Calculated properties

Ag2Ga3RhY3 (P-62m) | MACE-MPA-0 (machine-learned potential) | elastic constant C44 41.36 GPa | highest zone-centre vibration of the computed cell 185.6 cm⁻¹ | Poisson's ratio (Hill average) 0.324 | longitudinal speed of sound in a polycrystal 4.113 km/s | transverse speed of sound in a polycrystal 2.099 km/s | elastic Debye temperature 253.9 K
Ca2LaSe3 (P-3m1) | r2SCAN+D3(BJ) | density of states within about 0.4 eV of the Fermi level 0.292 states/eV per atom
AgCl6CrRb2 (P1) | HSE06 | net spin moment of the cell 9 μB | largest spin moment on one atom 2.903 μB
Ti2Mo5 (R-3m) | r2SCAN | computed band gap 0.0 eV
Al2As7Ga4In (R3m), neutral vacant As site (site 3 of 7), relative to the pure elements, supercell of 42 atoms | r2SCAN+D3(BJ)-ATM (remark: doubtful: it includes the strain energy of another functional's geometry) | defect formation energy 4.6 eV
AgScYZn (F-43m), (110) surface, 9.8 Å slab | PBEsol | surface energy 1.2 J/m²
Pd5Se4 (P2_1/c), (010) surface, 9.2 Å slab | PBEsol | mean distance to the nearest neighbour 2.410 Å | distance between the film's outermost nuclei 8.392 Å | shortest distance between two atoms 2.352 Å
Ti8Zn (I4/mmm) | r2SCAN | volume 17 Å³ per atom
Sr2ScTiO6 (C2/m), neutral O interstitial, 30-atom cell, from the pure elements | PBEsol (remark: doubtful) | defect formation energy 0.3 eV
GeMgMn, (100)-oriented film, ~8 Å thick, outermost Mg replaced by Ga | PBEsol | density of states within about 0.2 eV of the Fermi level 0.579 states/eV per atom | spin polarisation near the Fermi level 11.71 % | largest spin moment on one atom 2.929 μB
Ca3GeN3 (R-3) | LDA | hole mass (harmonic mean over directions) 1.285 m_e
Ti2Ag3 (P4/nmm), (110) surface, 4.7 Å film | r2SCAN | work function 4.2 eV